| Compound | Symmetry | Case | Functional | Remark | Result |
|---|---|---|---|---|---|
| α-quartz silicon(IV) oxide | - | Nᵢ, net magnetization 1 μB (q = -2), 0 μB (q = -3), metastable geometry for q = -3 | HISS | one charge is never the lowest (negative U); an unsure charge correction; one vibration describes it poorly; such barriers missed their lab check, and real ones can be far lower | classical electron trapping barrier from configuration-coordinate potential energy curves, defect charge -2 before capture 0.20 eV; ΔE_b for e⁻ capture (Marcus), initial charge state -2 0.08 eV |
| baddeleyite-type hafnium(IV) oxide | - | (V_{O} + Sn_{Hf}) complex, O sublattice position coordinated by 3 Hf atoms, mean separation 2.08 Å, total spin magnetization 1 μB (charge state +1), 0 μB (charge state 0) | DFT-HSE06 | one charge is never the lowest (negative U); such barriers missed their lab check, and real ones can be far lower | classical electron trapping barrier from configuration-coordinate potential energy curves, defect charge +1 before capture 0.70 eV; ΔE_b for e⁻ capture (Marcus), initial charge state +1 0.47 eV |
| β-trisilicon tetranitride | P6₃/m | As_{N}, at the N site with 3 Si neighbors (average distance 1.74 Å), spin moment 1 μB in the -1 charge state and 0 μB in the -2 charge state, with the -2 charge state in a metastable structure | DFT-r2SCAN | one charge is never the lowest (negative U); such barriers missed their lab check, and real ones can be far lower | classical electron trapping barrier from configuration-coordinate potential energy curves, defect charge -1 before capture 0.22 eV; ΔE_b for e⁻ capture (Marcus), initial charge state -1 0.19 eV; activation barrier for capture of a hole at charge -2, Marcus model 1.31 eV |